DFT results

Q: What does a collision-limit estimate on r2SCAN-D4//PBE0-D3(BJ) give for the gas-phase reaction HfCl4(py) → HfCl4 + pyridine (py: pyridine) (remark: not checked against measurements)?
A: The upper-limit estimate of log10(k_∞ / s⁻¹) at T = 200 °C is 7.8, the upper-limit estimate of log10(k_∞ / s⁻¹) at T = 300 °C is 9.6 and the upper-limit estimate of log10(k_∞ / s⁻¹) at T = 400 °C is 10.8.

Q: What does a collision-limit estimate on CCSD(T)//PBE0-D3(BJ) give for the gas-phase reaction SiF3I → SiF2I + F (remark: not checked against measurements)?
A: The upper-limit estimate of log10(k_∞ / s⁻¹) at T = 200 °C is -54.6, the upper-limit estimate of log10(k_∞ / s⁻¹) at T = 300 °C is -41.9 and the upper-limit estimate of log10(k_∞ / s⁻¹) at T = 400 °C is -33.0.

Q: What does a collision-limit estimate on r2SCAN-D4//PBE0-D3(BJ) give for the gas-phase reaction ZrCp(NMe2)3 → Zr(NMe2)3 + Cp (remark: not checked against measurements)?
A: The upper-limit estimate of log10(k_∞ / s⁻¹) at T = 200 °C is -21.4, the upper-limit estimate of log10(k_∞ / s⁻¹) at T = 300 °C is -14.2 and the upper-limit estimate of log10(k_∞ / s⁻¹) at T = 400 °C is -9.1.

Task: estimate the a collision-limit estimate on ωB97M(2)//PBE0-D3(BJ) result for the gas-phase reaction YCp2(SiMe3) → YCp2 + SiMe3 (remark: not checked against measurements).
Answer: upper-limit estimate of log10(k_∞ / s⁻¹) at T = 200 °C -8.3, upper-limit estimate of log10(k_∞ / s⁻¹) at T = 300 °C -3.5 and upper-limit estimate of log10(k_∞ / s⁻¹) at T = 400 °C -0.2

Task: estimate the a collision-limit estimate on ωB97M(2)//PBE0-D3(BJ) result for the gas-phase reaction ReMe(CO)5 → Re(CO)5 + Me (remark: not checked against measurements).
Answer: upper-limit estimate of log10(k_∞ / s⁻¹) at T = 200 °C -9.1, upper-limit estimate of log10(k_∞ / s⁻¹) at T = 300 °C -4.3 and upper-limit estimate of log10(k_∞ / s⁻¹) at T = 400 °C -1.0

Task: estimate the a collision-limit estimate on PBE0-D3(BJ) result for the gas-phase reaction Ga(NH2)3 → Ga(NH2)2 + NH2 (remark: not checked against measurements).
Answer: upper-limit estimate of log10(k_∞ / s⁻¹) at T = 200 °C -21.0, upper-limit estimate of log10(k_∞ / s⁻¹) at T = 300 °C -14.1 and upper-limit estimate of log10(k_∞ / s⁻¹) at T = 400 °C -9.3

Q: What does a collision-limit estimate on r2SCAN-D4//PBE0-D3(BJ) give for the gas-phase reaction Ge(NMe2)3 → Ge(NMe2)2 + NMe2 (remark: not checked against measurements)?
A: The upper-limit estimate of log10(k_∞ / s⁻¹) at T = 200 °C is 8.0, the upper-limit estimate of log10(k_∞ / s⁻¹) at T = 300 °C is 9.9 and the upper-limit estimate of log10(k_∞ / s⁻¹) at T = 400 °C is 11.3.

Task: estimate the a collision-limit estimate on ωB97M-V//PBE0-D3(BJ) result for the gas-phase reaction Mo(CO)5(py) → Mo(CO)5 + pyridine (py: pyridine) (remark: not checked against measurements).
Answer: upper-limit estimate of log10(k_∞ / s⁻¹) at T = 200 °C 4.2, upper-limit estimate of log10(k_∞ / s⁻¹) at T = 300 °C 6.8 and upper-limit estimate of log10(k_∞ / s⁻¹) at T = 400 °C 8.6

Q: What does a collision-limit estimate on ωB97M(2)//PBE0-D3(BJ) give for the gas-phase reaction La(NCO)3 → La(NCO)2 + NCO (remark: not checked against measurements)?
A: The upper-limit estimate of log10(k_∞ / s⁻¹) at T = 200 °C is -37.5, the upper-limit estimate of log10(k_∞ / s⁻¹) at T = 300 °C is -27.7 and the upper-limit estimate of log10(k_∞ / s⁻¹) at T = 400 °C is -20.8.

Q: What does a collision-limit estimate on CCSD(T)//PBE0-D3(BJ) give for the gas-phase reaction Ti(NCO)4 → Ti(NCO)3 + NCO (remark: not checked against measurements)?
A: The upper-limit estimate of log10(k_∞ / s⁻¹) at T = 200 °C is -25.5, the upper-limit estimate of log10(k_∞ / s⁻¹) at T = 300 °C is -17.6 and the upper-limit estimate of log10(k_∞ / s⁻¹) at T = 400 °C is -12.1.

Task: estimate the a collision-limit estimate on PBE0-D3(BJ) result for the gas-phase reaction GaCl2(O2CH) → GaCl2 + O2CH (remark: not checked against measurements).
Answer: upper-limit estimate of log10(k_∞ / s⁻¹) at T = 200 °C -26.1, upper-limit estimate of log10(k_∞ / s⁻¹) at T = 300 °C -18.1 and upper-limit estimate of log10(k_∞ / s⁻¹) at T = 400 °C -12.5

Task: estimate the a collision-limit estimate on ωB97M-V//PBE0-D3(BJ) result for the gas-phase reaction Ga(NiPr2)3 → Ga(NiPr2)2 + NiPr2 (remark: not checked against measurements).
Answer: upper-limit estimate of log10(k_∞ / s⁻¹) at T = 200 °C -10.4, upper-limit estimate of log10(k_∞ / s⁻¹) at T = 300 °C -4.8 and upper-limit estimate of log10(k_∞ / s⁻¹) at T = 400 °C -0.9

Task: estimate the a collision-limit estimate on CCSD(T)//PBE0-D3(BJ) result for the gas-phase reaction TiI4 → TiI3 + I (remark: not checked against measurements).
Answer: upper-limit estimate of log10(k_∞ / s⁻¹) at T = 200 °C -9.8, upper-limit estimate of log10(k_∞ / s⁻¹) at T = 300 °C -5.0 and upper-limit estimate of log10(k_∞ / s⁻¹) at T = 400 °C -1.6

Q: What does a collision-limit estimate on ωB97M(2)//PBE0-D3(BJ) give for the gas-phase reaction Ta(NEt)H3 → Ta(NEt)H2 + H (remark: not checked against measurements)?
A: The upper-limit estimate of log10(k_∞ / s⁻¹) at T = 200 °C is -20.5, the upper-limit estimate of log10(k_∞ / s⁻¹) at T = 300 °C is -14.0 and the upper-limit estimate of log10(k_∞ / s⁻¹) at T = 400 °C is -9.4.

Task: estimate the a collision-limit estimate on ωB97M-V//PBE0-D3(BJ) result for the gas-phase reaction Ni(EtCp)2 → Ni(EtCp) + EtCp (remark: not checked against measurements).
Answer: upper-limit estimate of log10(k_∞ / s⁻¹) at T = 200 °C -16.6, upper-limit estimate of log10(k_∞ / s⁻¹) at T = 300 °C -10.1 and upper-limit estimate of log10(k_∞ / s⁻¹) at T = 400 °C -5.5

Task: estimate the a collision-limit estimate on PBE0-D3(BJ) result for the gas-phase reaction Mg(tBu)Cl → MgCl + tBu (remark: not checked against measurements).
Answer: upper-limit estimate of log10(k_∞ / s⁻¹) at T = 200 °C -1.0, upper-limit estimate of log10(k_∞ / s⁻¹) at T = 300 °C 2.5 and upper-limit estimate of log10(k_∞ / s⁻¹) at T = 400 °C 4.9

Q: What does a collision-limit estimate on r2SCAN-D4//PBE0-D3(BJ) give for the gas-phase reaction Si(allyl)(NMe2)3 → Si(NMe2)3 + allyl (remark: not checked against measurements)?
A: The upper-limit estimate of log10(k_∞ / s⁻¹) at T = 200 °C is -10.5, the upper-limit estimate of log10(k_∞ / s⁻¹) at T = 300 °C is -5.1 and the upper-limit estimate of log10(k_∞ / s⁻¹) at T = 400 °C is -1.4.

Task: estimate the a collision-limit estimate on ωB97M-V//PBE0-D3(BJ) result for the gas-phase reaction Fe(CO)4(PEt3) → Fe(CO)3(PEt3) + CO (remark: not checked against measurements; the functionals disagree widely; a ground state's spin is unsure).
Answer: upper-limit estimate of log10(k_∞ / s⁻¹) at T = 200 °C 3.3, upper-limit estimate of log10(k_∞ / s⁻¹) at T = 300 °C 6.2 and upper-limit estimate of log10(k_∞ / s⁻¹) at T = 400 °C 8.2

Task: estimate the a collision-limit estimate on r2SCAN-D4//PBE0-D3(BJ) result for the gas-phase reaction CoCl(CO)4 → Co(CO)4 + Cl (remark: not checked against measurements; a ground state's spin is unsure).
Answer: upper-limit estimate of log10(k_∞ / s⁻¹) at T = 200 °C -9.8, upper-limit estimate of log10(k_∞ / s⁻¹) at T = 300 °C -5.1 and upper-limit estimate of log10(k_∞ / s⁻¹) at T = 400 °C -1.8

Task: estimate the a collision-limit estimate on ωB97M-V//PBE0-D3(BJ) result for the gas-phase reaction YCl3(PH3) → YCl3 + PH3 (remark: not checked against measurements).
Answer: upper-limit estimate of log10(k_∞ / s⁻¹) at T = 200 °C 8.1, upper-limit estimate of log10(k_∞ / s⁻¹) at T = 300 °C 9.6 and upper-limit estimate of log10(k_∞ / s⁻¹) at T = 400 °C 10.6

Q: What does a collision-limit estimate on ωB97M(2)//PBE0-D3(BJ) give for the gas-phase reaction MoH5 → MoH4 + H (remark: not checked against measurements)?
A: The upper-limit estimate of log10(k_∞ / s⁻¹) at T = 200 °C is -8.2, the upper-limit estimate of log10(k_∞ / s⁻¹) at T = 300 °C is -4.0 and the upper-limit estimate of log10(k_∞ / s⁻¹) at T = 400 °C is -1.1.

Q: What does a collision-limit estimate on ωB97M(2)//PBE0-D3(BJ) give for the gas-phase reaction PtCl2(PMe3)2 → PtCl2(PMe3) + PMe3 (remark: not checked against measurements)?
A: The upper-limit estimate of log10(k_∞ / s⁻¹) at T = 200 °C is -4.5, the upper-limit estimate of log10(k_∞ / s⁻¹) at T = 300 °C is -0.3 and the upper-limit estimate of log10(k_∞ / s⁻¹) at T = 400 °C is 2.6.

Task: estimate the a collision-limit estimate on ωB97M-V//PBE0-D3(BJ) result for the gas-phase reaction Zr(OH)3 → Zr(OH)2 + OH (remark: not checked against measurements; spin-contaminated; a ground state's spin is unsure).
Answer: upper-limit estimate of log10(k_∞ / s⁻¹) at T = 200 °C -44.4, upper-limit estimate of log10(k_∞ / s⁻¹) at T = 300 °C -33.8 and upper-limit estimate of log10(k_∞ / s⁻¹) at T = 400 °C -26.4

Q: What does a collision-limit estimate on r2SCAN-D4//PBE0-D3(BJ) give for the gas-phase reaction [Mg(OtBu)2]2 → 2 Mg(OtBu)2 (remark: not checked against measurements)?
A: The upper-limit estimate of log10(k_∞ / s⁻¹) at T = 200 °C is -13.7, the upper-limit estimate of log10(k_∞ / s⁻¹) at T = 300 °C is -7.8 and the upper-limit estimate of log10(k_∞ / s⁻¹) at T = 400 °C is -3.7.